DFT results

O interstitial in amorphous In-Ga-Zn-O (In:Ga:Zn = 3:2:1), at a site where it rests at charge 0 as a peroxide ion, with O bonded to In at 2.35 Å, In at 2.38 Å, In at 2.44 Å, and O bonded to In at 2.13 Å, In at 2.17 Å, In at 2.43 Å by r²SCAN (remark: a learned potential made the glass; not checked against measurements, and a related check on crystals missed; a single hole may be bound too weakly; one site in one model) → effective correlation energy U 0.05 eV
N_O defect in melt-quenched amorphous InGaZnO4 (quench rate: 270 K/ps), average over sites by DD-PBE0 (remark: a learned potential made the glass; not checked against measurements, and a related check on crystals missed; a single hole may be bound too weakly) → effective correlation energy U -0.10 eV
nitrogen incorporated in place of oxygen in an amorphous oxide of In, Ga and Zn in the atomic ratio 2:3:1, in place of an O atom that was bonded to two Ga (1.95, 2.12 Å) and two In (2.13, 2.30 Å) by HSE06 (remark: a learned potential made the glass; not checked against measurements, and a related check on crystals missed; a single hole may be bound too weakly; one site in one model) → effective correlation energy U -0.45 eV
interstitial O in amorphous In2O3, at a site where it rests at charge 0 as a peroxide ion, with O bonded to In at 2.21 Å, In at 2.45 Å, In at 2.57 Å, and O bonded to In at 2.18 Å, In at 2.23 Å by HSE06 (relaxed in HSE06) (remark: a learned potential made the glass; not checked against measurements, and a related check on crystals missed; one site in one model; a lower form of another sort isn't counted; the glass itself moved as HSE06 relaxed it) → effective correlation energy U -1.23 eV
missing N atom near the interface of an Al2O3 film on GaN(0001), 6.1 Å inside GaN from its N-polar (000-1) interface with Al2O3 (interface 2), bonded to 4 Ga by HISS (remark: one site in one model; the same calculation in HSE06 missed its lab check) → effective U for charge state +1 2.44 eV, effective U for charge state 0 0.07 eV
interstitial O near the interface of SiO2 on Si3N4, 1.9 Å into the amorphous SiO2 from interface 1, bonded to 2 Si at charge +2, bonded to 2 Si at charge -2 by HSE06 (remark: one site in one model; includes a wider rearrangement of the stack; the defect moves or rebonds away from this site; this method missed its lab check) → effective U for charge state -1 -2.34 eV
an interstitial O2 molecule in amorphous In-Zn oxide (In:Zn = 1:3), at a site beside a void where it rests at charge 0 as a triplet O2 molecule, with O bonded to no metal, and O bonded to Zn at 2.27 Å by HSE06 (relaxed in HSE06) (remark: a learned potential made the glass; not checked against measurements, and a related check on crystals missed; one site in one model; includes a lasting rearrangement of the glass) → effective correlation energy U 0.69 eV
N_O in a-Ga2O3, average over sites by HSE06 (relaxed in HSE06) (remark: a learned potential made the glass; not checked against measurements, and a related check on crystals missed) → effective correlation energy U 0.06 eV
O interstitial in amorphous In-Ga-Zn-O (In:Ga:Zn = 10:1:1), site with a peroxide configuration at q = 0, one O bonded to two In (2.09, 2.24 Å), the other to Zn (2.06 Å) and In (2.14 Å) by HISS (remark: a learned potential made the glass; not checked against measurements, and a related check on crystals missed; a single hole may be bound too weakly; one site in one model; a lower form of another sort isn't counted) → effective correlation energy U -1.22 eV
an N vacancy near the interface of Si3N4 on the polar faces of Al0.25Ga0.75N, 0.8 Å into the Al0.25Ga0.75N from interface 2, the N face, (000-1), of Al0.25Ga0.75N against Si3N4, at a site bonded to 3 Ga + 1 Si by HISS (remark: one site in one model; the same calculation in HSE06 missed its lab check) → effective U for charge state +2 -0.51 eV, effective U for charge state +1 2.43 eV, effective U for charge state 0 0.15 eV, effective U for charge state -1 1.15 eV
O interstitial in amorphous In-Ga-Zn-O (In:Ga:Zn = 5:1:3), at a site where it rests at charge 0 as a peroxide ion, with O bonded to In at 2.17 Å, In at 2.21 Å, and O bonded to Zn at 2.00 Å, Zn at 2.07 Å, Zn at 2.19 Å by HSE06 (relaxed in HSE06) (remark: a learned potential made the glass; not checked against measurements, and a related check on crystals missed; one site in one model) → effective correlation energy U -0.21 eV
nitrogen incorporated in place of oxygen in an amorphous oxide of In, Ga and Zn in the atomic ratio 3:1:2, at an O site with original In–O bond lengths of 2.08, 2.16, 2.20 and 2.28 Å by HISS (remark: a learned potential made the glass; not checked against measurements, and a related check on crystals missed; a single hole may be bound too weakly; one site in one model) → effective correlation energy U 0.31 eV
dangling bond on a silicon atom with two Si and one O nearest neighbors, in the vicinity of the interface of the Si(001)/SiO2/ZrO2 stack, 0.6 Å below the upper SiO2/Si(001) interface (interface 1), in the Si by HSE06 (remark: one site in one model; this method failed its lab check) → effective U for charge state 0 0.94 eV
O3≡Si• dangling bond near the SiO2/Si(110) interface, within non-crystalline SiO2, 4.3 Å from interface no. 2 by HSE06 (remark: one site in one model; this method missed its lab check) → effective U for charge state 0 1.16 eV
interstitial-type H defect near the interface of an orthorhombic Hf0.5Zr0.5O2(100) layer on non-crystalline SiO2, 4.1 Å into the orthorhombic Hf0.5Zr0.5O2 from interface 1, bonded to 1 O at charge +1, bonded to 1 Hf + 1 Zr at charge -1 by r²SCAN (remark: one site in one model; the H stays a proton, with its electrons on the stack's own atoms; the same calculation in HSE06 missed its lab check) → effective U for charge state 0 -2.53 eV
vacant O site near the boundary between non-crystalline HfO2 and non-crystalline Al2O3, z = 1.9 Å into a-Al2O3 (z = 0 at interface 2), bonding neighbors: 3 Al, 1 Hf by r²SCAN (remark: one site in one model; a nearby site is lower; a lower state of another sort isn't counted; not converged with the cell's size; a lower structure may be missing; the same calculation in HSE06 missed its lab check) → effective U for charge state +1 -1.29 eV
vacant O site near the boundary between non-crystalline Al2O3 and non-crystalline InGa3Zn2O8, 0.7 Å from interface 1 in a-Al2O3, coordinated by 3 Al by HISS (remark: one site in one model; a lower structure may be missing; the same calculation in HSE06 missed its lab check) → effective U for charge state +1 -1.27 eV
+2 charge state of the peroxide created when holes self-trap in amorphous 4:2:3 In-Ga-Zn oxide, residing within a few Å of an O atom with states at the top of the valence band, original first shell: 2 Zn at 1.93 and 2.02 Å, 1 In at 2.06 Å by HSE06 (remark: a learned potential made the glass; not checked against measurements, and a related check on crystals missed; a single hole may be bound too weakly; one site in one model) → effective correlation energy U -0.25 eV
C interstitial near SiO2 on polar-face 4H-SiC, 6.1 Å into the 4H-SiC from interface 2, the C face, (000-1), of 4H-SiC against SiO2, bonded to 1 C + 2 Si at charge +2, bonded to 4 Si at charge -2 by TASK (remark: one site in one model; a lower state of another sort isn't counted; the defect moves or rebonds away from this site; the same calculation in HSE06 missed its lab check) → effective U for charge state 0 1.01 eV, effective U for charge state -1 -0.07 eV
molecule of O2 occupying an interstice in an amorphous oxide of In and Zn in the atomic ratio 1:5, at a site beside a void where it rests at charge 0 as a triplet O2 molecule, with O bonded to In at 2.62 Å, and O bonded to Zn at 2.44 Å by DD-PBE0 (remark: a learned potential made the glass; not checked against measurements, and a related check on crystals missed; one site in one model; includes a lasting rearrangement of the glass) → effective correlation energy U 1.02 eV
nitrogen incorporated in place of oxygen in an amorphous oxide of In, Ga and Zn in the atomic ratio 2:2:1, In–O bond distances of 2.04, 2.06 and 2.07 Å at this oxygen site before the defect is introduced by r²SCAN (remark: a learned potential made the glass; not checked against measurements, and a related check on crystals missed; a single hole may be bound too weakly; one site in one model) → effective correlation energy U 0.26 eV
molecule of O2 occupying an interstice in an amorphous oxide of In and Zn in the atomic ratio 5:1, at a site beside a void where it rests at charge 0 as a triplet O2 molecule, with O bonded to In at 2.37 Å, In at 2.44 Å, and O bonded to no metal by HISS (remark: a learned potential made the glass; not checked against measurements, and a related check on crystals missed; one site in one model; includes a lasting rearrangement of the glass) → effective correlation energy U 0.83 eV
O-site N in amorphous In-Ga mixed oxide ([In]:[Ga] = 2:1), at an O position whose bonds measured 1.87 and 1.92 Å to Ga and 2.24 Å to In before the defect was introduced by r²SCAN (remark: a learned potential made the glass; not checked against measurements, and a related check on crystals missed; a single hole may be bound too weakly; one site in one model; may include the glass's own relaxation) → effective correlation energy U -0.91 eV
missing silicon atom near the interface of pseudomorphic Si0.75Ge0.25 on Si(001), 3.4 Å on the Si side of interface 1, site bonded to 4 Si atoms by HSE06 (remark: one site in one model; a nearby site is lower; a lower state of another sort isn't counted; this method missed its lab check) → effective U for charge state +1 0.06 eV, effective U for charge state 0 0.57 eV, effective U for charge state -1 0.14 eV